Calculated properties

At the level of a mean-field microkinetic model on RPBE//rev-vdW-DF2 (worse than guessing on published processes), thermal ALD of ZrSi2 on Si-terminated ZrSi2(021) (axes c < a < b) from Zr(CH3)2Cp2, then SiH3Cl (doses: 10 Pa for 2 s then 100 Pa for 10 s, with 5 s purges) (remark: this model missed its lab check; the model has no sink for the precursor's carbon, so any that stays limits growth; no growth of ZrSi2; that may be false, as this functional puts deposition too far uphill) shows a net Si GPC at 400 °C of 0.00 atoms/nm² and a net Zr GPC at 400 °C of 0.00 atoms/nm². According to a mean-field microkinetic model on rev-vdW-DF2 (worse than guessing on published processes), thermal ALD of TiSi2 on Si/Ti-terminated C54-TiSi2(131) (axes a < b < c) from Ti(CH3CH(CH3)O)4, then Si3H8 (doses: 10 Pa for 2 s then 100 Pa for 10 s, with 5 s purges) (remark: this model missed its lab check; growth from the precursor alone may be false; the model has no sink for the precursor's carbon, so any that stays limits growth; saturation is unsure, as dense layers rebuild the surface; no growth of TiSi2, with solid SiC favoured; that may be false, as this functional puts deposition too far uphill) has a net Si GPC at 100 °C of 0.00 atoms/nm², a net Ti GPC at 100 °C of 0.00 atoms/nm², a net Si GPC at 200 °C of 0.00 atoms/nm², a net Ti GPC at 200 °C of 0.00 atoms/nm², a net Si GPC at 300 °C of 0.00 atoms/nm² and a net Ti GPC at 300 °C of 0.00 atoms/nm².